DFT results

half-Heusler ScAuSn by PET-MAD-S 1.6 (machine-learned potential) => energy relative to the P-62m phase -188.4 meV atom⁻¹
CoNiAs [#62] by TPSS (remark: doubtful: it includes the strain energy of another functional's geometry) => energy relative to the P-62m phase -45.67 meV atom⁻¹
BaSb [#194] by PET-MAD-S 1.6 (machine-learned potential) => energy relative to the P-62m phase 361.5 meV atom⁻¹